| crystal | symmetry | system | functional | DOS within ~0.2 eV of E_F [states/eV per atom] | spin polarisation of the electronic states near the Fermi level [%] | maximum spin magnetic moment on a single atom [μ_B] |
|---|---|---|---|---|---|---|
| Rh2Ni(010) surface | Pmmn | thickness t = 9.2 Å | r2SCAN+rVV10 | 1.439 | -14.33 | 0.932 |